Computed values

GGA-PBEsol predicts that InBiO4 (Cmmm) (+1.5% biaxial strain in the (001) plane) (remark: without LO-TO splitting) has a highest phonon wavenumber at q = 0 (without LO–TO splitting) of 632 cm^-1.